{"compound": "Pb6Te5I2", "space_group": "C2/m, no. 12", "method": "r2SCAN+rVV10", "mass density [g cm⁻³]": 7.45, "decomposition energy ΔE_d (compound minus competing phases) [meV atom⁻¹]": 15, "cohesive energy E_c [eV/atom]": 3.15}
{"compound": "DyRh2Si2", "space_group": "I4/mmm", "method": "DFT-PBE", "mass density [g cm⁻³]": 8.58, "decomposition energy ΔE_d (compound minus competing phases) [meV atom⁻¹]": -90, "density of states at the Fermi energy [per eV per atom]": 0.47}
{"compound": "PdHg2Pb2", "space_group": "P4/mnc, no. 128", "system": "non-spin-polarized", "method": "DFT (r2SCAN)", "mass density [g cm⁻³]": 11.99, "cohesive energy E_c [eV/atom]": 2.23, "density of states at the Fermi energy [per eV per atom]": 0.31}
{"compound": "La2CdSnO6", "space_group": "R3", "method": "DFT (r2SCAN)", "mass density [g cm⁻³]": 6.97, "cohesive energy E_c [eV/atom]": 5.60}